Calculated properties

We ran r2SCAN on ZnV2O4 [Fd-3m] and found that its shear modulus is 72 GPa and its Young's modulus is 191 GPa.

We ran r2SCAN+rVV10 on KSn30MoSe32 [P1] and found that its shear modulus is 18 GPa and its Young's modulus is 44 GPa.